With TASK, we obtain for magnesium indium oxide (Cmcm, orthorhombic) a calculated direct band gap of 3.166 eV.
Calculations on RbPtO6I (P312, trigonal) (biaxial ε∥ = -0.8%, (11-20) plane) with N12-SX yield a calculated direct band gap of 3.982 eV.
With r²SCAN, we obtain for the Sr-Ca-In-Bi compound Sr2CaIn3Bi6 (C2/m, monoclinic) a formation energy of -0.47 eV/atom.
Calculations on CrSbF6 (R-3) (on the lattice of MoSbF6) with PBEsol+SOC yield a net spin moment of 0.37 μB/atom.
Calculations on C4Te6 (P21/c) with rVV10 (remark: doubtful: it relaxed to a cell whose proportions differ from the given one's by over 8%) yield a hole effective mass (harmonic mean over directions) of 0.691 m0.
Calculations on the Gd-Rh-Zn compound Gd3RhZn2 (P4/mmm, tetragonal) with HSE06 yield a lowest ω_opt(Γ) (< 0 if imaginary) of 44.94 cm⁻¹.
Calculations on the Rb-Sr-Mg compound RbSrMg4 (F-43m, cubic) with PBEsol yield a bulk modulus B of 21 GPa.
Calculations on ZnCd3S2Se2 (Cm) with PET-OMat-S (machine-learned potential) yield a frequency of the highest optical mode at Γ in the computed cell of 264.6 cm⁻¹ and an excess enthalpy over a mechanical mixture of Cm Cd2SSe and Cm Zn2SSe of 14.79 meV atom⁻¹.
With r2SCAN+rVV10, we obtain for MgHg5SSe5 (Cm, monoclinic) (remark: doubtful: it includes the strain energy of another functional's geometry) a formation energy of -0.37 eV/atom.
With PET-MAD-S 1.6 (machine-learned potential), we obtain for the Ca-Pt-Zn compound CaPt2Zn3 (P6/mmm, hexagonal) a stiffness matrix element C44 of 64.00 GPa, a Poisson's ratio (Voigt–Reuss–Hill average) of 0.301, an aggregate compressional wave velocity VP of 4.153 km s⁻¹, a transverse elastic wave velocity in the polycrystal of 2.217 km s⁻¹ and a θD^el of 284.4 K.
With HSE06+D3, we obtain for yttrium(III) selenide (R-3m, rhombohedral) a calculated band gap of 2.61 eV.
Calculations on ordered Sc0.75Ga0.25N (I4/mmm, tetragonal) (at p = 2.5 GPa) with PET-OMat-S+D3(BJ) (machine-learned potential) (remark: without LO-TO splitting) yield a highest optical phonon frequency at Γ of 585 cm⁻¹.
Calculations on Al3BSb2As2 (Amm2, orthorhombic) with HSE06 (remark: doubtful: it includes the strain energy of another functional's geometry) yield an excess enthalpy over a mechanical mixture of Amm2 Al3BSb4 and Amm2 Al3BAs4 of 44.85 meV atom⁻¹.
With PBEsol, we obtain for ordered Si0.5Ge0.5N (Pmn21, orthorhombic) a formation energy of -0.51 eV/atom.
With DD-RSH-CAM+SOC, we obtain for delafossite YCuO2 (R-3m, rhombohedral) (biaxial ε∥ = +2%, (11-20) plane) a calculated direct band gap of 5.180 eV.
Calculations on the Nb-Pt-Pd compound Nb2PtPd (I4/mmm, tetragonal) with r²SCAN yield a mean atomic volume of 16.1 Å³ per atom.
Calculations on Zn3S2Te (P3m1, trigonal) (biaxial ε∥ = -0.5%, (0001) plane) with WC yield a calculated band gap of 0.16 eV.
With MS-PBEl, we obtain for RbLi2BiBr3Cl3 (P1) (+0.5% biaxial strain in the (100) plane) a calculated band gap of 3.87 eV.
With r²SCAN, we obtain for BaCaBiF (barium calcium bismuth fluoride) (P4/nmm, tetragonal) (remark: without LO-TO splitting) a highest optical phonon frequency at Γ of 221 cm⁻¹.
With LDA, we obtain for hexagonal niobium diboride a D(E) averaged from about 0.4 eV below to about 0.4 eV above EF of 0.329 states/eV per atom.
Calculations on monoclinic wolframite-type copper tungstate with HSE06 (remark: not the ground state) yield a lowest ω_opt(Γ) (< 0 if imaginary) of 93.41 cm⁻¹.
With HSE06, we obtain for ScCoNiB2 (scandium cobalt nickel boride) (I-4m2, tetragonal) a stiffness matrix element C33 of 348.2 GPa, a stiffness matrix element C44 of 168.6 GPa, a Poisson's ratio (Voigt–Reuss–Hill average) of 0.206, an aggregate compressional wave velocity VP of 8.390 km s⁻¹, a transverse elastic wave velocity in the polycrystal of 5.108 km s⁻¹ and a θD^el of 780.5 K.
With GFN1-xTB (tight binding), we obtain for In6PAs5 (C222) a bulk modulus B of 55 GPa.
Calculations on CaYAgS3 (calcium yttrium silver sulfide) (C2/m, monoclinic) with HSE06 yield a calculated direct band gap of 1.650 eV.
With r²SCAN, we obtain for NiAs-type MgTe (P63/mmc) a volumetric mass density of 4.804 g/cm^3, a mean NN distance of 2.972 Å, a cell length a of 4.206 Å, a unit-cell edge length c of 6.856 Å and a minimum pair distance r_min around Mg sites of 2.972 Å. As measured, MgTe (wurtzite, P63mc) has a density of 3.85 g/cm³.
With DSH, we obtain for In2MnHgF6 (indium manganese mercury fluoride) (Fm-3m, cubic) a net spin moment of 0.30 μB/atom.
With MGGAC, we obtain for Er2BiN2 (erbium bismuth nitride) (I4/mmm, tetragonal) (constrained to the Er2BiO2 lattice) a D(E) averaged from about 0.2 eV below to about 0.2 eV above EF of 1.538 states/eV per atom, a DOS spin polarization near EF of -66.53 % and a largest local spin magnetic moment μ_spin of 2.998 Bohr magnetons.
With vdW-DF3-opt1, we obtain for the Mg-Pd-In compound Mg2PdIn (P4/mmm, tetragonal) a D(E) averaged from about 0.2 eV below to about 0.2 eV above EF of 0.319 states/eV per atom and a Fermi velocity averaged over the Fermi surface of 10.12 10⁵ m/s.
With r²SCAN, we obtain for YScIn2N4 (yttrium scandium indium nitride) (P2/m, monoclinic) a cell length a of 5.647 Å, a lattice constant b of 3.346 Å, a unit-cell edge length c of 5.793 Å, a volumetric mass density of 6.770 g/cm^3, a mean NN distance of 2.320 Å and a conventional unit-cell parameter β of 110.0 degrees.
Calculations on NaIrS2 (sodium iridium sulfide) (R-3m, rhombohedral) with vdW-DF3-opt1 yield a hole effective mass (harmonic mean over directions) of 0.918 m0.
Calculations on RbK2Ag3Sb2 (R-3m) with WC (remark: doubtful: it includes the strain energy of another functional's geometry) yield a formation energy of -0.32 eV/atom.
With optB88-vdW, we obtain for Al2Ni3As (aluminum nickel arsenide) (R-3m, rhombohedral) a formation energy of -0.29 eV/atom.